First-principles data

| Formula | Symmetry | System | Functional | Remark | net spin moment [μB per atom] |
|---|---|---|---|---|---|
| HfFe₄Pd | F-43m | +4.5% shear deformation between [110] and [001] | r2SCAN | - | 1.59 |
| Cs₂PuBrCl₅ | Cm | - | TM | - | 0.44 |
| NaErO₂ | I4₁/amd | - | PBEsol | - | 0.75 |
| Ti₃Cu₄ | I4/mmm | - | GAM | - | 0.06 |
| CoNiAg | I4mm | - | LDA | - | 0.75 |
| FeCo₂NiB₂ | Fmm2 | - | HISS | - | 1.01 |
| VTi2S3Se3 | P3m1 | - | HISS | - | 0.14 |
| Co₂AlSi | Fm-3m | +0.8% (110) biaxial strain | PBEsol | - | 0.28 |
| Fe3Ni3Sb2As | P-6 | - | HSE06 | not the ground state | 0.88 |
| chromium diselenide | Cmcm | - | r2SCAN+rVV10 | - | 0.00 |
| VPd₂Al | Fm-3m | - | BLYP | not the ground state | 0.51 |
| CoPb₂I₆ | C2/m | - | LDA | - | 0.29 |
| MnCoNi₄ | Pmm2 | under an applied pressure of 20 GPa | HSE06 | - | 1.47 |
| CeAu₂Si₂ | I4/mmm | - | HSE06 | - | 0.21 |
| MnPt₈ | I4/mmm | - | r2SCAN+rVV10 | - | 0.59 |
| Cu₂CoSiSe₂Te₂ | C2 | - | PBEsol | not the ground state | 0.30 |